| Compound | Symmetry | System | Functional | Remark | Result |
|---|---|---|---|---|---|
| V2NiSi2 | Immm | - | r2SCAN | without LO-TO splitting | highest Γ-point phonon frequency 550 cm⁻¹ |
| monoclinic ordered SiSe0.5S1.5 | P21 | - | LDA | - | volume per atom 22.5 Å³/atom |
| monoclinic SnCdLi2Te3Se | Cm | - | PBEsol | - | vL (polycrystal) 2.974 km s⁻¹; speed of sound (shear waves, polycrystal) 1.471 km s⁻¹; elastic-constant Debye temperature TD 158.0 K |
| tetragonal CsRb2TaSe4 (cesium rubidium tantalum selenide) | I-42m | cell parameters taken from CsRb2TaPo4 | r2SCAN | - | mean nearest-neighbor separation 2.917 Å; Se-site bond distance averaged over the first neighbor shell 2.421 Å |
| tetragonal LaScGa2 intermetallic | P4/mmm | uniaxially strained by +1% along [001] | LDA | - | volume per atom 21.0 Å³/atom |
| monoclinic InBiTe2 (indium bismuth telluride) | C2/m | - | MACE-MPA-0 (machine-learned potential) | - | elastic-constant Debye temperature TD 103.9 K |
| GePb3C3Sn | Cm | - | PBEsol | - | ΔHf 1.14 eV/atom |
| NbWS3Te | P3m1 | - | LDA | - | volume per atom 19.2 Å³/atom |